Computed values

Task: estimate the PBE+D3(BJ) result for a neutral S-on-Se antisite (site 3 of 3) in W2SSe3 (space group P3m1) (24-atom cell).
Answer: average outward displacement of the defect's nearest neighbors -0.023 angstrom and largest displacement of a host atom 0.023 angstrom